Calculations on the gas-phase reaction Hf2Br8 → 2 HfBr4 with optB88-vdW//PBE0-D3(BJ) (remark: not checked against measurements) yield a reaction enthalpy for dissociation at 298 K of 17.0 kJ/mol.

With r²SCAN+rVV10//rev-vdW-DF2, we obtain for cleavage of hydrogen from surface-bound SiH₂N(CH₃)₂, with SiHN(CH₃)₂ and H both staying adsorbed, on tetragonal WSi₂(112) terminated by silicon (remark: not checked against measurements; the surface itself rearranges) a ΔrE for separately adsorbed species of -0.24 eV.

With RPBE//rev-vdW-DF2, we obtain for the reaction AlH2(acac)* → AlH2* + acac* on Ir(111) (acac: acetylacetonate) (remark: this method puts whole depositions too far uphill; a bond is so stretched that an adsorbate may be little more than its pieces) a ΔrE for separately adsorbed species of 2.29 eV.

With B2GP-PLYP-D3(BJ)//ωB97X-D3(BJ), we obtain for the gas-phase dissociative electron attachment e⁻ + Sb(CF3)Cl2 → Sb(CF3)Cl + Cl⁻ (remark: not checked against measurements) a thermodynamic threshold (T = 0 K) of -0.21 eV.

With r²SCAN+rVV10, we obtain for the band of the N-H stretch of weakly hydrogen-bonded NH bonded to two Si (mixed with the antisymmetric N-H stretch of NH2 bonded to Hf and Si; one mode per cell) at the reacting site after the step N-H* + Hf(NMe2)4 → N-Hf(NMe2)3* + HNMe2 on NH₂/NH-terminated β-Si₃N₄(0001) (6.0 NH₂ nm⁻², 6.0 NH nm⁻²) (1.5 nm² cell) (remark: not checked against measurements; the product may have lower forms) an infrared intensity I⊥ (per cell, field perpendicular to the surface plane) of 2.7 km/mol.

Calculations on near-interfacial V_O defect with one N atom added, a-SiO₂ on a-InGaZnO₄ (1.2 Å into the amorphous InGaZnO4 from interface 2) with r²SCAN (remark: one site in one model; includes a wider rearrangement of the stack; a lower structure may be missing; not checked against measurements) yield a reaction energy of passivation with N₂ as the atomic reservoir, EF at midgap of amorphous InGaZnO₄ (negative if exothermic) of 1.78 eV and a reaction energy of passivation by NH₃ with release of 3/2 H₂, Fermi level at midgap of amorphous InGaZnO₄ (negative = exothermic) of 2.77 eV.

With ωB97M-V/C-PCM//B3LYP-D4, we obtain for the aqueous cleavage of the Si-O bond of Si(CH2CH2CF3)(OH)2-OSiH3 (a cluster model of a low-k film or a silane's monolayer) by F⁻ (3 further explicit waters, etchant at 1 mol/L, associative path) (remark: this method missed its lab check) a relative Gibbs energy of the pre-reactive complex (25 °C, separated reactants as zero) of 14.2 kJ/mol, an activation free energy from the separated reactants to the first transition state (Si–F bond formation) at 25 °C of 44.1 kJ/mol, a free energy of the adduct intermediate relative to the isolated reactants at 25 °C of 34.8 kJ/mol, a relative free energy of TS2 at 25 °C (Si-O cleavage, separated reactants taken as zero) of 59.6 kJ/mol and a Gibbs energy ΔG of the post-reactive complex relative to the reactants at infinite separation (25 °C) of 33.1 kJ/mol.

With r²SCAN with HSE06 band edges, we obtain for Co on Mg's site in MgO in Fm-3m (in the growth that favours it most, with chemical potentials relative to the elements of 0 eV for Co and -3.52 eV for Mg) (remark: not checked against measurements) a defect formation energy of the +2 charge state for EF at the valence band edge of -2.95 eV, a defect formation energy of the +1 charge state for EF at the valence band edge of -2.25 eV, a defect formation energy of the 0 charge state for EF at the valence band edge of 0.22 eV, a defect formation energy of the -1 charge state for EF at the valence band edge of 5.06 eV and a defect formation energy E^f for a mid-gap Fermi level of 0.22 eV.

With B2GP-PLYP-D3(BJ)//ωB97X-D3(BJ), we obtain for the reaction W(CO)(NH₃)(g) → W(CO)(g) + NH₃(g) (remark: not checked against measurements; a ground state's spin is unsure) a bond dissociation energy D_0 of 1.57 eV.

Calculations on wurtzite GaN alloyed with Zn and Hf at 16.7% and 16.7% of the cation sites, respectively (stress-free, one quasi-random Ga32Zn8Hf8N48 cell, uniform polarization reversal through the layered hexagonal structure) with r²SCAN+rVV10 yield a volume per cation site at the transition state of 23.28 Å³, a c/a at the transition state of 1.378 and a computed energy gap (at the transition state) of 1.38 eV.

With B2GP-PLYP-D3(BJ)//ωB97X-D3(BJ), we obtain for the gas-phase electron-impact dissociative ionization AsBr₃ + e⁻ → Br⁺ + AsBr₂ + 2e⁻ (remark: not checked against measurements) a thermodynamic threshold (T = 0 K) of 14.20 eV.

With r²SCAN, we obtain for a Ga atom (bonded to 5 O; 3.81 Å from the defect) at an O vacancy holding two H (charge +2; as one H on metal and a hydroxyl; the missing O was bonded to 3 Ga; nearest metals Ga at 1.8 Å, Ga at 1.9 Å, Ga at 2.4 Å, Ga at 3.1 Å and Ga at 3.5 Å) in Ga₂O₃ (amorphous) (remark: not checked against measurements; a learned potential made the glass; without the cell's charged background, about 0.2 eV higher per unit of positive charge; with the core hole its sign may differ) a Ga 1s binding energy shift in the initial-state approximation, relative to the Ga mean in the pristine film of -0.33 eV and a defect-induced initial-state shift in the Ga 1s binding energy of the same atom of -0.13 eV.

Calculations on the reaction C3H9Si* + H2 → C3H10Si + H* at a full inhibitor layer of (diethylamino)trimethylsilane (bound by SiMe3(NEt2) + H* → SiC3H9* + C4H11N; 2.8 per nm²) on OH-terminated amorphous SiO₂ (4.1 OH nm⁻²) (1.45 nm² cell) with r²SCAN+rVV10 (remark: this method missed its lab check on layers' densities and losses; one patch of a glass that a learned potential made; the slab has a lower form) yield an activation energy from the adsorbed state of 2.48 eV, an apparent barrier (transition state vs. separated reactants) of 2.46 eV, an E(adsorbed products) − E(separated reactants) of 0.84 eV, a ΔEr for non-interacting reactants going to non-interacting products of 1.23 eV and a by-product desorption energy of 0.39 eV.

With rev-vdW-DF2 with spin-orbit coupling, we obtain for an antiparallel bilayer of MoSe2 on WSe2 midway between AbA BaB and AbA CbC stacking (sites lettered from the bottom, anions in capitals, strained to a common lattice, doped by two symmetric gates, carriers at 300 K, atoms held fixed) (remark: not checked against measurements) an electronic free energy relative to AbA BaB stacking with 3×10¹³ holes per cm² of 26.39 meV per unit cell, an electronic free energy relative to AbA BaB stacking with 1×10¹³ holes per cm² of 26.17 meV per unit cell, an electronic free energy relative to AbA BaB stacking with 0.3×10¹³ holes per cm² of 26.19 meV per unit cell, an electronic free energy relative to AbA BaB stacking with no carriers of 26.21 meV per unit cell, an electronic free energy relative to AbA BaB stacking with 0.3×10¹³ electrons per cm² of 26.28 meV per unit cell and an electronic free energy relative to AbA BaB stacking with 1×10¹³ electrons per cm² of 26.43 meV per unit cell.

Calculations on N on O's site next to Si on In's site in bixbyite In2O3 in Ia-3 (charge +1, spin 1/2, on the In site with 6 O at a mean 2.19 Å, about C1 symmetry, nucleus: In with 1 N at 2.08 Å and 5 O at 2.16 to 2.48 Å, 2.08 Å from the atom with the most spin) with HSE (remark: this charge is never the stable one; the isotropic part lacks core polarization) yield a principal ¹¹⁵In hyperfine coupling constant of smallest magnitude of -255 MHz, an A(¹¹⁵In) principal value (second largest in magnitude) of -258 MHz and an A(¹¹⁵In) principal value (largest in magnitude) of -266 MHz.

Calculations on a wurtzite-phase Al₀.₆₇Sc₀.₃₃N(0001) layer between two platinum (111) contacts held at the same potential (8 cation planes thick, ordered alloy with zigzag chains of the rarer cation, at +2% biaxial strain, fcc Pt strained to fit the film, abrupt single-domain model) with TASK on r²SCAN+rVV10 geometries (remark: not checked against measurements) yield a normal component of the electric field within the film (negative if directed against the polarisation) of 0.7 MV/cm.

With LAK on r²SCAN geometries, we obtain for an O atom (bonded to 1 In, 1 Ga and 1 Zn; 3.20 Å from the defect) at interstitial H (charge -1; as a hydroxyl; nearest metals Zn at 2.4 Å, In at 2.6 Å, In at 3.0 Å, Ga at 3.2 Å and Ga at 3.2 Å) in amorphous InGaZnO4 of low density (5.24 g/cm³) (remark: such values missed their lab check; a learned potential made the glass; metals trap two of the electrons, and in HSE06 such forms are almost never as stable as charge +1; includes a lasting rearrangement of the glass) a ¹⁷O C_Q of 4.53 MHz.

Calculations on the V_Hf–Hᵢ center in m-hafnium oxide (charge -3, atom: O with 1 H at 0.99 Å and 2 Hf at 2.07 to 2.15 Å, 1.0 Å from the defect) with r²SCAN yield a ground-state q_Bader(O) of -1.34 e and a change in O Bader charge relative to the perfect crystal of -0.05 e.

With ωB97M-V//ωB97X-D3(BJ), we obtain for the gas-phase dissociation AlCl2(StBu)⁻ → AlCl(StBu)⁻ + Cl (remark: not checked against measurements) a fragmentation energy at 0 K of 3.86 eV.

Calculations on Br-atom loss on electron ionization of gaseous BBr₃(CO) (products: BBr₂(CO)⁺ + Br + 2 e⁻) with ωB97M-V//ωB97X-D3(BJ) (remark: not checked against measurements) yield a thermodynamic threshold (T = 0 K) of 10.51 eV.

Calculations on a neutral S atom interacting with a neutral Te atom in vacuum (lowest electronic state found, classical scattering by the repulsive part of the potential, by centre-of-mass energy) with scalar-relativistic r²SCAN (remark: not checked against measurements; the basis may hold a barely bound electron too tightly) yield a momentum-transfer cross section at 3000 eV of 0.645 Å².

Calculations on a near-interface Si dangling bond backed by three C, Al₂O₃ on 4H-SiC(0001) (0.8 Å into the 4H-SiC from interface 1, the Si face, (0001), of 4H-SiC against Al2O3, total charge 0, reaction: Si• + H2 → Si-H + H) with LC-ωPBE (remark: one path at one site in one model; the same calculation in HSE06 missed its lab check) yield an Ea,fwd of 0.52 eV, a reverse energy barrier of 0.15 eV and a ΔE_rxn of 0.37 eV.

Calculations on the MoSe₂/In₂S₃ heterobilayer with polar α-In₂Se₃-type In₂S₃ (2×2 on √3×√3 cells, rotated by 30°, the polar layer strained to fit, the polar layer's dipole towards MoSe2, which lies on its fourfold side) with HSE06 on r²SCAN+rVV10 geometries (remark: not checked against measurements) yield a valence band maximum relative to the vacuum above (at K in the supercell's folded zone) of -5.731 eV, a fraction of the VBM state localized on layer 1 from the bottom of 0.00 %, a fraction of the VBM state localized on layer 2 from the bottom of 100 %, a conduction band minimum relative to the vacuum above (at K in the supercell's folded zone) of -3.802 eV, a CBM weight on layer 1 from the bottom of 0.00 % and a CBM weight on layer 2 from the bottom of 100 %.

With r²SCAN + Boltzmann transport with a constant mean free path, we obtain for Mg₂Ir₅ZnB₂ in P4/mbm (r2SCAN structure) (remark: this method missed its lab check; a component's sign depends on the scattering that is assumed; so anisotropic that a polycrystal's value can lie far from the mean) a weak-field ordinary Hall coefficient at 295 K with the magnetic field along the a axis of 2.38 ×10⁻¹⁰ m³/C, an ordinary part of the weak-field Hall coefficient at 295 K for H//c (RH < 0 if electron-like) of -1.61 ×10⁻¹⁰ m³/C and an ordinary Hall effect (OHE) coefficient averaged over orientations at 295 K (weak field, negative for electrons) of 1.05 ×10⁻¹⁰ m³/C.

Calculations on Ti_Si in 4H-silicon carbide in P6₃mc (on the quasi-cubic site of Si, net spin 0 μB at charge 0 and 1 μB at charge -1) with HSE06 + one-dimensional multiphonon theory (remark: such values missed their lab check badly, and real capture can be far faster) yield a direct non-radiative multiphonon capture cross-section for electrons at room temperature, defect initially in charge state 0 of 2.4e-17 cm², a direct non-radiative multiphonon capture cross-section for electrons at 150 K, defect initially in charge state 0 of 3.4e-17 cm², a direct non-radiative multiphonon capture cross-section for electrons at 450 K, defect initially in charge state 0 of 2e-17 cm², a Cn (300 K, direct multiphonon capture, defect charge q = 0 before capture) of 4.8e-10 cm³/s and an Ea of the electron capture cross section around 300 K, defect initially in charge state 0 of -0.01 eV.

Calculations on the process CH₃C(O)OOH + SiH(OH)(CH₃)(SiH₃) → CH₃COOH + Si(OH)₂(CH₃)(SiH₃) in the aqueous phase (undissociated molecules at 1 mol/L in pure water, no explicit solvent) with LC-ωPBE-D3(BJ)/SMD//B3LYP-D4 (remark: checked against only a few measurements) yield a Gibbs free energy of reaction at 25 °C of -446.2 kJ/mol.

Calculations on the reaction [C5H6O2]H* + Ru(dmpd)2 → [C5H6O2]Ru(dmpd)* + Hdmpd (Ru(dmpd)2 = bis(2,4-dimethylpentadienyl)ruthenium) at a full inhibitor layer of acetylacetone (enol) (bound by Hacac → C5H7O2* + ½ H2; 2.5 per nm²), less one molecule per cell, on clean Ru(0001) surface (1.57 nm² cell, gas at 10 Pa) with transition-state theory on optB88-vdW//r²SCAN+rVV10 (remark: not checked against measurements; from a constrained structure, not a true saddle; with estimated vibrations) yield a log10 of the net rate per site in s⁻¹ at 150 °C, for this reaction in the absence of competing ones of -5.0, a log10 of the net rate per site in s⁻¹ at 250 °C, for this reaction in the absence of competing ones of -4.5 and a log10 of the net rate per site in s⁻¹ at 350 °C, for this reaction in the absence of competing ones of -4.2.

Calculations on the gas-phase reaction BiMe2Cl → BiMe2 + Cl with a collision-limit estimate on PBE0-D3(BJ) (remark: not checked against measurements) yield a log10 k∞ (s⁻¹), upper bound, 200 °C of -19.9, a log10 k∞ (s⁻¹), upper bound, 300 °C of -13.6 and a log10 k∞ (s⁻¹), upper bound, 400 °C of -9.2.

With RPBE//r²SCAN+rVV10, we obtain for the reaction H2 → H* + H* (on the surface's metal atoms) on bare tetragonal W2N(001), of the β-Mo2N type (1.46 nm² cell) (remark: r2SCAN+rVV10 missed its lab check on barriers; its electronic state is in doubt; the slab has a lower form) an apparent barrier (transition state vs. separated reactants) of -0.37 eV.

Calculations on the Ge-Ge bond-breaking step in germanium etching by aqueous F⁻ (cluster model Ge(GeH₃)F₂-GeH₃) (3 further explicit waters, etchant at 1 mol/L, associative path) with LC-ωPBE-D3(BJ)/SMD//B3LYP-D4 (remark: this method missed its lab check) yield a relative Gibbs energy of the pre-reactive complex (25 °C, separated reactants as zero) of 34.6 kJ/mol, a free-energy difference at 25 °C (first intermediate, an adduct, minus separated reactants) of 20.9 kJ/mol, a G_rel(TS2) at 25 °C (Ge–O bond making, isolated reactants = 0) of 79.5 kJ/mol, a Gibbs free energy of the second intermediate (adduct) relative to the separated reactants at 25 °C of 75.1 kJ/mol, a Gibbs energy of the third transition state relative to the separated reactants (Ge-Ge breaks, 25 °C) of 148.3 kJ/mol and a free-energy change for forming the third intermediate (cleaved bond, new group at the reaction centre) from the separated reactants at 25 °C of 134.6 kJ/mol.

With BEEF-vdW on rescaled rev-vdW-DF2 geometries, we obtain for fluorine in-diffusion at Mo(110) (1.8 F atoms/nm², from its most stable site on the surface to that 2.15 to 4.3 Å deep) (remark: not checked against measurements) an overall energy barrier without zero-point correction of 6.18 eV.

Calculations on the electron-induced dipolar dissociation of gaseous Cu(OH)₂ into Cu(OH)⁺ and OH⁻ with ωB97M-V//ωB97X-D3(BJ) (remark: not checked against measurements) yield a thermodynamic threshold (T = 0 K) of 10.45 eV.